DFT results

Q: What does RPBE//r2SCAN+rVV10 give for the reaction H(g) → H(surface) on initially clean Mo(110) after adsorption of 7.2 H atoms per nm² (cell area 0.84 nm²) (remark: r2SCAN+rVV10 missed its lab check)?
A: The average ΔE of reaction over the coverage range from zero to the present coverage is -2.89 eV.

Task: estimate the r2SCAN+rVV10 result for layered hexagonal Al$_{0.75}$Sc$_{0.25}$N doped with 8.33 cat% Ga, held flat (epitaxially strained to the (0001) plane of the wurtzite phase at +1% biaxial strain, single Al$_{32}$Sc$_{12}$Ga$_4$N$_{48}$ SQS).
Answer: mean Bader net atomic charge on aluminum 2.52 e, mean Bader net atomic charge on gallium 1.71 e, mean Bader net atomic charge on scandium 1.86 e and mean Bader net atomic charge on nitrogen -2.29 e

Q: What does ωB97X-D3(BJ) give for gaseous MoHF5 (name: pentafluorohydridomolybdenum)?
A: The Mo–H interatomic distance is 1.646 angstrom, the Mo–F interatomic distance (central atom to ligand) is 1.829 angstrom, the minimum bond angle θ(F–Mo–F) is 81 deg, the largest F–Mo–F bond angle is 143 deg, the narrowest F–Mo–H angle is 73 deg and the θ$_{max}$(F–Mo–H) is 130 deg.

Q: What does LAK on r2SCAN geometries give for an O atom (bonded to 2 Ga and 1 Zn; 3.62 Å from the defect) at an O vacancy (charge +2; the missing O was bonded to 2 Ga and 2 Zn; nearest metals Ga at 2.5 Å, Zn at 2.6 Å, Zn at 3.0 Å, Ga at 3.1 Å and Zn at 3.1 Å) in a-GaZnO (Ga:Zn = 1:1) (remark: such values missed their lab check; a learned potential made the glass)?
A: The ¹⁷O QCC (C_Q) is 6.43 MHz.

Q: What does PBEsol ΔSCF on r2SCAN geometries give for interstitial C next to interstitial C in C in Fd-3m (charge 0, atom: C with 3 C at 1.29 to 1.40 Å, part of the defect) (remark: such values missed their lab check)?
A: The C 1s core-level shift (CLS) referenced to the ideal bulk crystal is -2.36 eV.

Q: What does harmonic transition-state theory on RPBE//rev-vdW-DF2 give for the reaction SiH4* → SiH3* + H* on Ru(0001) precovered with 1.9 acac per nm² (1.59 nm² cell, acac: acetylacetonate) (remark: a bond is so stretched that an adsorbate may be little more than its pieces; may be too fast, as any rise to the separated fragments isn't counted)?
A: The lg(k$_{rev}$/s⁻¹) at 300 °C, site-normalised, unit coverages is 10.0.

Task: estimate the rev-vdW-DF2 result for the band of the antisymmetric deformation of GeH3 bonded to Ge (2 modes per cell) at the reacting site before the step GeH3* → GeH* + H2(g) (at the two atoms of one dimer (Ge-GeH3 and Ge-H)) on otherwise H-covered Si(001)-2×1 (2.4 nm² cell) (remark: not checked against measurements).
Answer: infrared intensity per cell for polarization perpendicular to the surface 1.5 km/mol

Q: What does optB88-vdW//r2SCAN+rVV10 give for an inhibitor layer of pentanenitrile (bound by BuCN → C5H8N* + ½ H2) on W (110), bare (supercell area of 1.48 nm²) (remark: r2SCAN+rVV10 missed its lab check on layers' densities and losses)?
A: The mean reaction energy of the molecules added between 0 and 0.7 per nm² is -2.81 eV, the mean reaction energy of the molecules added between 0.7 and 1.3 per nm² is -3.04 eV, the mean reaction energy of the molecules added between 1.3 and 2 per nm² is -3.06 eV, the mean reaction energy of the molecules added between 2 and 2.7 per nm² is -2.23 eV and the mean reaction energy of the molecules added between 2.7 and 3.4 per nm² is -0.20 eV.

Q: What does r2SCAN + T-matrix and Boltzmann transport give for Ga substituting for In in c-indium oxide (In site with S$_6$ symmetry, neutral charge state, defect concentration 1 × 10²⁰ cm⁻³) (remark: this method missed its lab check)?
A: The κ$_{lat}$ at room temperature with the defects modeled as pure mass disorder is 13.2 W/(m K) and the lattice thermal conductivity κ$_L$ at room temperature including only the force-constant perturbation of the defect is 13.2 W/(m K).

Q: What does DFT-LDA give for 7L-MoS$_2$ in the AbA/BcB/CaC/AbA/BcB/CaC/AbA stacking configuration (atomic planes listed from the bottom, A/B/C for anions and a/b/c for cations) (remark: not checked against measurements)?
A: The lattice constant a (taken from the isolated layer and kept fixed) is 3.120 angstrom, the potential step (top vacuum minus bottom vacuum) is -500.2 mV and the out-of-plane 2D polarisation (positive upwards) is -4.429 pC/m.

Q: What does HSE06+rVV10 on r2SCAN+rVV10 geometries give for one rhodium atom on free-standing monolayer 1H-WS$_2$ with one tungsten vacancy (remark: not checked against measurements; leaving the opening costs more)?
A: The penetration barrier through the sheet from the most stable site is 4.14 eV.

Q: What does HSE06 ΔSCF on r2SCAN+rVV10 geometries give for a surface Al atom (bonded to 5 O, and to Cl of the adsorbate; 1.9 Å below the adsorbate-free surface's top heavy atom) beside intact adsorbed InCl3 on a-Al$_2$O$_3$ with OH coverage of 7.2 nm⁻² (adsorbed at an areal density of 0.90/nm²) (remark: its lab check passed, but had no case like this; one small patch, and a learned potential made the glass; the surface is metastable, as it has a lower form; a bond of the surface opens)?
A: The E$_B$(Al 2p3/2) − E$_B$(substrate Al 2p3/2) is 0.66 eV.

Q: What does rev-vdW-DF2//r2SCAN+rVV10 give for adsorbed Si$_2$H$_6$ on unpassivated Ge(100) with a p(2×2) buckled-dimer reconstruction (coverage 0.78 per nm², reacted: split into 2 × SiH3 (on Ge), 1 Si-Si bond opened) (remark: the same calculation in r2SCAN+rVV10 missed its lab check; other products may be lower)?
A: The reactive adsorption energy E$_{ads}$ vs. gas-phase adsorbate (more negative = stronger binding) is -1.62 eV.

Task: estimate the harmonic transition-state theory on optB88-vdW//rev-vdW-DF2 result for MoI$_3$* dissociation to MoI$_2$* and I* on Mo/Si-terminated t-MoSi$_2$(110) (remark: the same calculation in rev-vdW-DF2 missed its lab check on barriers; the saddle has no imaginary mode on a rigid slab).
Answer: decadic logarithm of the forward rate coefficient in s⁻¹ at 200 °C 6.3, decadic logarithm of the forward rate coefficient in s⁻¹ at 300 °C 7.3, decadic logarithm of the forward rate coefficient in s⁻¹ at 400 °C 8.1 and lg(k$_{rev}$/s⁻¹) at 300 °C, site-normalised, unit coverages 9.5

Q: What does r2SCAN+rVV10 on rescaled rev-vdW-DF2 geometries give for the Si-terminated tetragonal WSi$_2$(112) surface with one Si atom at 2.5 Å depth replaced by W (remark: the same calculation in rev-vdW-DF2 missed its lab check on pure metals)?
A: The ΔE$_{sub}$ (W from W(s), Si to Si(s)) is 2.13 eV and the ΔE$_{seg}$ (this site minus the equivalent site at 4.4 Å depth) is -0.40 eV.

Q: What does optB88-vdW//rev-vdW-DF2 give for N$_2$H$_4$(ad) on an Ir(111) slab preloaded with 3.1 acac ligands per nm² (1.61 nm² cell, acac: acetylacetonate) (remark: the same calculation in rev-vdW-DF2 missed its lab check on clean surfaces; the layer rearranges into a higher form than its reference, and a lower one may exist; the layer has a lower arrangement that the search missed; the search may have missed a lower arrangement of the layer; the clean surface's cell may differ in width)?
A: The E$_{ads}$ − E$_{ads}$(clean surface), positive if weaker is 0.19 eV.

Q: What does r2SCAN+rVV10 with HSE06 band edges give for Ba on W's site in 2H-WS2 in P63/mmc (remark: not converged with the cell's size)?
A: The E$_{ZPL}$ (electron capture, initial charge 0) is 1.13 eV, the Franck–Condon relaxation energy on electron trapping by the 0 charge state is 0.10 eV, the average vibrational quantum for electron capture by a centre of charge 0 is 20 meV, the HR factor S, lower limit (e⁻ capture, charge state 0) is 5.2, the classical barrier for electron capture by multiphonon emission at a center of charge 0 is 2.54 eV and the emission linewidth at room temperature for electron capture by the 0 charge state is 0.18 eV.

Q: What does RPBE ΔSCF on r2SCAN+rVV10 geometries give for an O atom (in C5H7O; bonded to C, and to Ta of the surface) of reacted acetylacetone (enol) (split into C5H7O (on Ta) and OH (on Ta)) on distorted cubic TaN(100) without adsorbates (adsorbed at an areal density of 0.65/nm²) (remark: its lab check passed, but had no case like this; the thin slab distorts; the surface is metastable, as it has a lower form; the slab is probably too thin, so it may be 0.4 eV off; other products may be lower)?
A: The O 1s BE (vs. E$_F$, one-point calibration to experiment) is 531.48 eV.

Q: What does r2SCAN on r2SCAN+rVV10 geometries give for one H2 molecule in a-SiCN:H with 21 at.% H (modeled as Si$_{46}$N$_{32}$C$_{26}$H$_{28}$) (bottleneck of one supercell, Si9C4N5 ring, centered 1.55 Å from the nearest atom of the pristine host, shortest guest–host distance 1.71 Å for H···H) (remark: not checked against measurements; the glass is a bond-switching model; for the intact gas, which may also react with the glass)?
A: The activation energy for permeation, from the gas phase to the top of the easiest path through the glass is 0.95 eV and the diffusion activation energy E$_D$ (maximum along the most favourable pathway through the glass, measured from the most stable site) is 0.97 eV.

Task: estimate the r2SCAN+rVV10 result for a C atom (bonded to 3 H and N; one of 4 alike) of gaseous tetrakis(ethylmethylamido)titanium (Ti(NEtMe)4) (molecule in isolation).
Answer: minimum C–H bond length 1.09 angstrom, distance from C to its farthest bonded H neighbor 1.10 angstrom and d(C–N) 1.45 angstrom

Task: estimate the r²SCAN result for an In atom (with a share of the trapped electrons; neighbours O at 2.05, 2.18 and 2.22 Å; nearest metal In at 2.95 Å; 3.88 Å from the defect) at interstitial H (charge -1; as a hydroxyl; nearest metals In at 2.6 Å, In at 2.6 Å, Zn at 2.7 Å, In at 2.7 Å and In at 2.9 Å) in a-InZnO (In:Zn = 1:1) (remark: such values missed their lab check, which had only other elements; a learned potential made the glass; it may ionize in a larger cell; metals trap two of the electrons, and in HSE06 such forms are almost never as stable as charge +1).
Answer: ¹¹⁵In NQCC (C_Q) 242 MHz and asymmetry η$_Q$ of the quadrupole coupling tensor 0.61

Task: estimate the r2SCAN+rVV10 result for the etch step CF4(g) → CF3 (on 1 Cu) + F (on 2 Cu) (CF4 breaking its C-F bond) on uncovered Cu(100) surface (cell area 1.01 nm²).
Answer: zero-point vibrational energy correction to the barrier from the adsorbed state -0.10 eV, zero-point energy correction to the transition-state energy, relative to the separated reactants -0.09 eV, zero-point energy correction to the pre-reaction adsorption energy 0.01 eV and ZPE correction to the reaction energy (separated reactants → product) -0.08 eV

Task: estimate the HISS result for interstitial H in the SiO$_2$/Si(110) interface region (depth 1.5 Å in Si (interface 1), bonded to 2 Si in charge state +1 and to 1 Si in charge state -1) (remark: one site in one model; its depth differs with its charge; the same calculation in HSE06 missed its lab check).
Answer: E$_t$ − E$_v$ (+1/-1), Si 1.29 eV

Q: What does r²SCAN give for a Ga atom (bonded to 4 O; to 5 O without the defect; 2.49 Å from the defect) at an O vacancy (charge 0; the missing O was bonded to 2 In, 1 Ga and 1 Zn; nearest metals Zn at 1.5 Å, In at 1.9 Å, Ga at 2.5 Å, In at 2.6 Å and Zn at 3.1 Å) in amorphous mixed oxide of indium, gallium and zinc in the atomic proportions 2:1:2 (remark: not checked against measurements; a learned potential made the glass; with the core hole its sign may differ)?
A: The initial-state Ga 1s core-level binding energy shift relative to the Ga average in the defect-free film is -0.02 eV and the initial-state ΔBE(Ga 1s) vs. the same atom without the defect is 0.13 eV.